DFT results

H loss from cyclo[CH(O)CH2CH2CHCHCH2CH2CH]* to the surface, giving cyclo[CCH2CH2CH(O)CHCH2CH2CH]* + H*, on Ru(0001)
functional: r2SCAN+rVV10//rev-vdW-DF2
remark: not checked against measurements
ΔE of reaction with adsorbates at infinite separation: -0.50 eV

loss of one H atom from adsorbed COH to the Mo(321) surface, leaving CO* and H*
functional: rev-vdW-DF2
remark: not checked against measurements
ΔE of reaction with adsorbates at infinite separation: -1.18 eV